Simulation summary

Mg diffusion along the coincidence interface of Cu(111) with N-terminated WC-type TaN(0001) (periodic interface cell with 4:3 surface cells, 30° between the lattices, TaN strain -0.6% × -0.6%) was studied in DFT (PBEsol) (remark: the same calculation in r2SCAN missed its lab check; an idealized interface), where its Mg_Cu–V_Cu pair migration barrier along [-101] equals 0.74 eV and its Mg_Cu–V_Cu pair migration barrier along [1-21] equals 0.74 eV.